{"formula": "Fm-3m CoSi2(111) on P-4m2 AlInP2(112) [zincblende (110)]", "xc": "r2SCAN+rVV10", "remark": "this method failed a lab check: work of separation", "interface separation energy [J m⁻²]": 1.65}
{"formula": "Li2Te(111)/AlGaAs2(100) [zincblende (110)] junction", "xc": "r2SCAN+rVV10", "interface separation energy [J m⁻²]": 0.43, "shortest distance across the interface [angstrom]": 2.47, "interfacial dipole shift [eV]": -1.48}
{"formula": "SrAg5(10-10)/MgCN2(11-20) junction", "xc": "r2SCAN+rVV10", "remark": "this method failed a lab check: work of separation", "interface separation energy [J m⁻²]": 0.71}
{"formula": "Cmcm ScGe2(010) on Pnma MoO3(100)", "xc": "r2SCAN+rVV10", "remark": "this method failed a lab check: work of separation", "interface separation energy [J m⁻²]": 2.31}